Simulation summary

InCa₅Si₂ [No. 69], neutral Ca-on-In antisite defect, 32-atom cell, from the pure elements by r2SCAN → defect formation energy 2.51 eV
PtRh₉Ru₂ [No. 123], neutral missing Rh atom (site 3 of 4), 48-atom cell, from the pure elements by PBEsol → defect formation energy 2.35 eV
Cd₇PbS₈ [No. 38], neutral missing Cd atom (site 3 of 4), 32-atom cell, from the pure elements by SCAN+rVV10 (remark: doubtful: it includes the strain energy of another functional's geometry) → defect formation energy 2.92 eV
GaAg₈Ca₃ [No. 8], neutral missing Ag atom (site 2 of 4), 36-atom cell, from the pure elements by r2SCAN+SOC (remark: doubtful: it includes the strain energy of another functional's geometry) → defect formation energy 0.96 eV
K2NaCoN6O12 [Fm-3], neutral O vacancy, 44-atom cell, from the pure elements by r2SCAN+rVV10 → defect formation energy 2.23 eV
BiSb₂GaTe₆ [No. 8], neutral missing Te atom (site 5 of 6), 30-atom cell, from the pure elements by vdW-DF2 (remark: doubtful: it includes the strain energy of another functional's geometry) → defect formation energy 0.75 eV
ZnB2CrO6 [R-3], neutral Cr vacancy, 40-atom cell, from the pure elements by HSE06 (remark: doubtful: it includes the strain energy of another functional's geometry) → defect formation energy 13.37 eV
Ga₃Sr₂ [No. 63], neutral interstitial H, 50-atom cell, Sr-rich by PBEsol → defect formation energy -0.32 eV
Al₂YInN₄ [No. 156], neutral missing Y atom, under +3% of biaxial strain in the (0001) plane (on the ordered crystal's own axes), 32-atom cell, from the pure elements by HSE06 (remark: doubtful: it includes the strain energy of another functional's geometry) → defect formation energy 9.60 eV
2H-niobium(IV) telluride, neutral Te-on-Nb antisite defect, 24-atom cell, Te-rich by optB88-vdW (remark: doubtful: it includes the strain energy of another functional's geometry) → defect formation energy 2.00 eV
NbCr2Se6 [C2/m], neutral Cr vacancy, 27-atom cell, from the pure elements by r2SCAN+rVV10 → defect formation energy 3.62 eV
Ag₂NaSbBr₆ [No. 146], neutral Na-on-Ag antisite defect (site 2 of 2), 30-atom cell, from the pure elements by HSE06 (remark: doubtful: it includes the strain energy of another functional's geometry) → defect formation energy -2.41 eV
TiFr₄Se₄ [No. 121], neutral missing Ti atom, 36-atom cell, from the pure elements by HSE06 (remark: doubtful: it includes the strain energy of another functional's geometry) → defect formation energy 8.40 eV
ZrHfSe₂Te₂ [No. 164], neutral Te-on-Se antisite defect (next to 3 Hf), 48-atom cell, from the pure elements by HSE06+D3(BJ) (remark: doubtful: it includes the strain energy of another functional's geometry) → defect formation energy 0.72 eV
TaTi₂HfN₄ [No. 25], neutral missing Hf atom, 32-atom cell, from the pure elements by PET-OMAD-S (machine-learned potential) → defect formation energy 3.96 eV
AlTiLaGe₂ [No. 119], neutral Al-on-La antisite defect, 25-atom cell, from the pure elements by HSE06 (remark: doubtful: it includes the strain energy of another functional's geometry) → defect formation energy 4.00 eV
Sn₂Si₅CGe₆ [No. 1], neutral C-on-Ge antisite defect (site 5 of 6), 28-atom cell, from the pure elements by PBEsol → defect formation energy 1.82 eV
Pb₂BaI₆ [No. 166], neutral I-on-Pb antisite defect, 36-atom cell, from the pure elements by r2SCAN+D3(BJ) (remark: doubtful: it includes the strain energy of another functional's geometry) → defect formation energy 2.87 eV
RhWNb₆ [No. 139], neutral missing W atom, 32-atom cell, from the pure elements by r2SCAN+SOC (remark: doubtful: it includes the strain energy of another functional's geometry) → defect formation energy 2.19 eV
AlGa₃Pt₄La₂ [No. 115], neutral Pt-on-La antisite defect, 30-atom cell, from the pure elements by r2SCAN+rVV10 → defect formation energy 3.52 eV
NiTe₂V₂O₁₀ [No. 2], neutral missing O atom (next to 1 Te and 2 V), 30-atom cell, from the pure elements by HSE06 (remark: doubtful: it includes the strain energy of another functional's geometry) → defect formation energy 3.13 eV
CuMn2InSe4 [I-42m], neutral O interstitial, 32-atom cell, from the pure elements by r2SCAN (remark: doubtful: it includes the strain energy of another functional's geometry) → defect formation energy 0.60 eV
Cr₅CsSe₈ [No. 12], neutral Cr interstitial, 28-atom cell, from the pure elements by PBEsol (remark: doubtful: it relaxed to a cell whose proportions differ from the given one's by over 8%) → defect formation energy 1.62 eV
BiBa₇Sb₂O₂ [No. 139], neutral missing O atom, 24-atom cell, from the pure elements by r2SCAN → defect formation energy 6.70 eV